{"compound": "Cu2GeTe2Se", "space_group": "Cmc21", "method": "r²SCAN", "magnetic moment per atom [μB/atom]": 0.00}
{"compound": "orthorhombic SrRhP", "space_group": "Pnma, #62", "method": "r²SCAN+rVV10", "magnetic moment per atom [μB/atom]": 0.00}